r²SCAN+rVV10 run on Ag2MgSiTe4(101) surface (I-42m, tetragonal), outermost layer half a plane of Mg, subsurface Te finished: surface formation energy = 0.41 J/m^2
r²SCAN with HSE06 band edges run on Cu6TaNbSe8 (F-43m, cubic), interstitial hydrogen atom finished: zero-phonon line for electron capture in charge state +1 = 1.36 eV, relaxation energy for electron capture in charge state +1 = 0.61 eV, mean energy of the phonons coupled to electron capture by a center of charge +1 = 35 meV, S (Huang–Rhys, lower bound) for e⁻ capture at q = +1 = 17.5, classical barrier for electron capture by multiphonon emission at a center of charge +1 = 0.23 eV, vertical emission energy for radiative electron capture by the +1 state = 0.75 eV
DFT-r2SCAN run on La3ONSe2(010) surface (C2/m, monoclinic), outermost layer La3ONSe2, subsurface La3ONSe2, from the bulk band edges finished: electron affinity (EA) = 2.14 eV
DFT-r2SCAN run on CaPd3O4 (Pm-3n), (110) surface, ending in half a plane of CaO2 over Pd finished: scalar surface stress ½ Tr f (positive if tensile) = 2.0 N/m
r²SCAN with HSE06 band edges run on feldspar-type SrGa2Si2O8, gallium-on-silicon antisite defect, 8f (0.14, 0.42, 0.9) (remark: From another starting structure this defect rearranged the whole cell, so a lower form exists, its energies are upper limits, and its levels may be wrong) finished: full width at half maximum of the emission band at 300 K for electron capture at charge 0 = 0.73 eV
DFT-r2SCAN run on La2GaN3(10-1) surface (C2/c, monoclinic), outermost layer LaGa, subsurface LaN2 finished: displacement of surface lanthanum atoms away from the middle of the slab = -0.37 angstrom, displacement of surface gallium atoms away from the middle of the slab = -0.32 angstrom
r²SCAN+U run on FeTi2O2(PO4)2 (P2_1/c, monoclinic), neutral vacant iron site, Fe-rich finished: change in total magnetic moment = -2 Bohr magnetons
r²SCAN+rVV10 with HSE06 band edges run on MgGeTe2 (R-3m, rhombohedral), vacant magnesium site, under the most favorable growth conditions for the defect (remark: Its formation energy is below zero at every Fermi level, so either the crystal takes up this defect in bulk, or a competing phase that would limit it isn't listed) finished: formation energy for E_F in the middle of the band gap = -0.89 eV